Computed values

According to r²SCAN, oxygen interstitial close to the amorphous SiO2/amorphous InGaZnO4 interface (1.2 Å into the amorphous InGaZnO4 from interface 1, bonded to 1 In + 1 O at charge +2, bonded to 2 Ga + 1 In at charge -2) (remark: one site in one model; the glass itself may hold the carrier; the defect moves or rebonds away from this site; not converged with the cell's size; the same calculation in HSE06 missed its lab check) has a (0/-2) charge transition level above the VBM of amorphous InGaZnO4 of 1.01 eV.